compound	symmetry	functional	absorptive part of the interband relative permittivity at 3 eV	absorptive part of the interband relative permittivity at 5 eV
ZrBeGe	P63/mmc	r2SCAN meta-GGA	14	11